With BLYP, we obtain for Te-site Sb in Sn2SSe2Te (C2/m, #12) (1 out of 4) (remark: doubtful: it includes the strain energy of another functional's geometry) an energy of substitution of 0.80 eV.
Calculations on C substituting for N in Ca4N2ClI (R-3m) (1 in 8) with PBEsol yield an energy of substitution of 4.06 eV.
With PBEsol, we obtain for Cd substituting for Mg (14-fold site) in Ca2Mg3Y (P4/mmm) (1 in 12) an energy of substitution of -0.57 eV.
Calculations on Ta-site Zr in TaKO3 (C2/m, #12) (1 out of 6) with PET-OMat-S (machine-learned potential) yield an energy of substitution of 0.58 eV.
With HSE06, we obtain for Si-site Ru in Ni2ZrSi2 (I4/mmm, #139) (1 out of 10) an energy of substitution of 2.88 eV.
Calculations on Sb-site Ge in Ba2HgSbBi (Cmc2_1, #36) (1 out of 6) with HSE06 (remark: doubtful) yield an energy of substitution of 1.70 eV.
Calculations on W substituting for Fe in L12 FePd3 (Pm-3m) (1 in 8) with r2SCAN yield an energy of substitution of 0.49 eV.
With r2SCAN, we obtain for Ti substituting for Si in NiSi2 (Fm-3m) (1 in 16) an energy of substitution of -0.61 eV.
Calculations on Hf-site Ta (next to 6 C) in ZrHfCN (P3m1, #156) (1 out of 8) with PBEsol yield an energy of substitution of 0.17 eV.
With r2SCAN, we obtain for Te-site Bi (site 2 of 2) in SnPb4Se2Te3 (C2/m, #12) (1 out of 9) (remark: doubtful: the cells may differ in a second way, such as a distortion that only some of them made, so their differences needn't come from the stated change) an energy of substitution of 1.62 eV.
Calculations on Pd-site Au in Ni4PdV (F-43m, #216) (1 out of 4) with LDA (remark: doubtful: it includes the strain energy of another functional's geometry) yield an energy of substitution of 0.22 eV.
With MACE-MPA-0 (machine-learned potential), we obtain for Sr substituting for Ba in Ba2CuN2 (I4/mmm) (1 in 10) an energy of substitution of -0.10 eV.